Calculated properties

stannite Cu₂ZnSiTe₄, temperature: 300, grain: 1, mass of: Te, mass: 31.0; Boltzmann equation in r2SCAN, with Te's mass set to 31; mean LTC at 300 K and 1 nm grain size from BTE calculations with the r2SCAN meta-GGA after changing one element's atomic mass: 0.35 W/m·K